Calculated properties

Zn2Na2O3 (space group P21/c) | r2SCAN meta-GGA | G-modulus 34.0 GPa | Young's modulus 89.5 GPa | Poisson's ratio 0.32 | mass density 4.20 g cm⁻³ | bulk modulus of elasticity 81.2 GPa | elastic anisotropy (universal index) 0.27
LaCu4Ge2 (space group Cmmm) | r2SCAN meta-GGA | G-modulus 53.3 GPa | Young's modulus 137 GPa | Poisson's ratio 0.29 | mass density 7.83 g cm⁻³ | bulk modulus of elasticity 107 GPa | elastic anisotropy (universal index) 0.41
LaAu6Si2 (space group P4/mmm) | r2SCAN meta-GGA | G-modulus 23.4 GPa | Young's modulus 66.0 GPa | Poisson's ratio 0.41 | mass density 13.5 g cm⁻³ | bulk modulus of elasticity 117 GPa | elastic anisotropy (universal index) 3.0
Ca2Pt4Ga3Al (space group P-4m2) | r2SCAN meta-GGA | G-modulus 36.1 GPa | Young's modulus 98.3 GPa | Poisson's ratio 0.36 | mass density 9.85 g cm⁻³ | bulk modulus of elasticity 119 GPa | elastic anisotropy (universal index) 0.55
C15H16O2S (space group P-1) | r2SCAN+rVV10 | G-modulus 4.6 GPa | Young's modulus 12.2 GPa | Poisson's ratio 0.33 | mass density 1.41 g cm⁻³ | bulk modulus of elasticity 11.6 GPa | elastic anisotropy (universal index) 5.3
AlSrB3O6F2 (space group P21/c) | r2SCAN meta-GGA | G-modulus 36.0 GPa | Young's modulus 91.0 GPa | Poisson's ratio 0.26 | mass density 3.15 g cm⁻³ | bulk modulus of elasticity 58.7 GPa | elastic anisotropy (universal index) 2.5
La2SbSe (space group P4/mmm) | r2SCAN+rVV10 | G-modulus 36.2 GPa | Young's modulus 91.6 GPa | Poisson's ratio 0.26 | mass density 6.29 g cm⁻³ | bulk modulus of elasticity 64.9 GPa | elastic anisotropy (universal index) 1.9
CrON (space group C2/m) | r2SCAN meta-GGA | G-modulus 166 GPa | Young's modulus 409 GPa | Poisson's ratio 0.23 | mass density 5.41 g cm⁻³ | bulk modulus of elasticity 246 GPa | elastic anisotropy (universal index) 0.53